DFT results

monoclinic Al4As2PSb in Pm, no. 6, (001) in-plane biaxial strain of -2% / PET-OMat-S (machine-learned potential) / volume: 24 Å^3/atom
WC-type molybdenum monocarbide, at a pressure of 10 GPa / PBEsol / volume: 10 Å^3/atom
orthorhombic PdSi2Ti in Pmmm, no. 47 / PBE (remark: doubtful: it includes the strain energy of another functional's geometry) / ΔHf: -0.5 eV per atom
rhombohedral CdN2Si in R3m, no. 160 / PBE / ΔHf: 0.0 eV per atom
tetragonal rubidium tetrachloroplatinate (Rb2PtCl4) in P4/mmm, no. 123, +3% [110] uniaxial strain, lateral dimensions fixed / PBEsol / E(ε) − E(0): 2.284 meV per atom / longitudinal stress in uniaxial tension (+) or compression (−): 0.576 GPa
trigonal PtRu4 in P-3m1, no. 164, (0001) in-plane biaxial strain of -2% / PET-OMat-S (machine-learned potential) / E(ε) − E(0): 22.06 meV per atom / mean in-plane stress (negative in compression): -13.05 GPa
thortveitite-type In2Ge2O7 in C2/m, +2% uniaxial strain along [010] / GW (G₀W₀@PBE) / calculated minimum direct energy gap: 3.585 eV; vs lab value: unstrained In2Ge2O7 (C2/m): band gap = 4.43 eV
orthorhombic O6PbSn2Sr in Pmm2, no. 25 / PBE / crystal density: 7.438 g cm⁻³ / mean distance to the closest neighbouring atom: 2.171 Å / a-axis length: 4.114 Å / unit-cell edge length b: 8.242 Å / lattice parameter c: 4.136 Å / mean distance d_avg of the 12 nearest atoms from the Sr site: 2.893 Å
Zn2SSe in P3m1 / HSE06 / calculated VBM–CBM gap: 2.7 eV
orthorhombic AlGa2N3 in Cmc2_1, no. 36, +3.6% [010] uniaxial strain, lateral dimensions fixed / PET-OMat-S+D3(BJ) (machine-learned potential) / E(ε) − E(0): 15.15 meV per atom / longitudinal stress in uniaxial tension (+) or compression (−): 11.86 GPa
orthorhombic HfO4W in Cmmm, no. 65 / RPBE / volume: 12 Å^3/atom
trigonal Al3As2Sb in P3m1, no. 156, using the Ga3As2Sb cell parameters / HSE06 / calculated VBM–CBM gap: 1.2 eV
trigonal cadmium metaarsenate (CdAs2O6) in P-31m, no. 162, (0001) in-plane biaxial strain of +0.75% / PBE / calculated minimum direct energy gap: 2.374 eV
YCI, sheet, +1% uniaxial strain along a shortest lattice vector / MACE-MPA-0 (machine-learned potential) / E(ε) − E(0): 0.667 meV per atom / in-plane uniaxial stress (+ tensile, − compressive): 0.890 N/m
MoTiC2 in P3m1 / r²SCAN / ΔHf: -0.2 eV per atom
trigonal CNbTa in P3m1, no. 156, ordered P3m1 structure with 10% unlike-atom pairs / MACE-MPA-0 (machine-learned potential) / volume: 14 Å^3/atom